First-principles data

PET-OMat-S (machine-learned potential) gives GeBi2Te4 (I-4m2) an enthalpy of formation of -0.1 eV atom⁻¹. In experiments on GeBi2Te4 (R-3m), the formation enthalpy is -149.8 kJ/mol, or -0.2218 eV/atom (298 K, EMF).

PET-OMat-S (machine-learned potential) gives V12Cr2FeRu (I4/mmm) an enthalpy of formation of -0.1 eV atom⁻¹.

DFT (r2SCAN) predicts that ordered Sn1.75Si0.25GeC (Cm) has an enthalpy of formation of 0.5 eV atom⁻¹.

DFT-LDA gives ZrCl2Br2 (P2/c) (remark: doubtful: it includes the strain energy of another functional's geometry) an enthalpy of formation of -1.9 eV atom⁻¹.

PET-MAD-S 1.6 (machine-learned potential) gives Mg3Zr4 (I4/mmm) an enthalpy of formation of 0.0 eV atom⁻¹.

PET-MAD-S 1.6 (machine-learned potential) gives an atomically thin sheet of ordered InTe0.25Se0.5S0.25 an enthalpy of formation of -0.6 eV atom⁻¹.

DFT (PBEsol) gives Sr5CaSSe3Te2 (Cm) an enthalpy of formation of -1.9 eV atom⁻¹.

TM predicts that MgScAg10 (Imm2) (remark: doubtful: it includes the strain energy of another functional's geometry) has an enthalpy of formation of -0.1 eV atom⁻¹.

SOGGA gives Mg15Rh3Cu2Hg (C2/m) an enthalpy of formation of -0.1 eV atom⁻¹.

SevenNet-l3i5 (machine-learned potential) predicts that CaPtP (P63/mmc) has an enthalpy of formation of -1.1 eV atom⁻¹.

DFT (r2SCAN) predicts that Ca2ZrPbO6 (R3) has an enthalpy of formation of -2.8 eV atom⁻¹.

rVV10 predicts that As2S2Se (P21/c) (remark: doubtful: it relaxed to a cell whose proportions differ from the given one's by over 8%) has an enthalpy of formation of -0.2 eV atom⁻¹.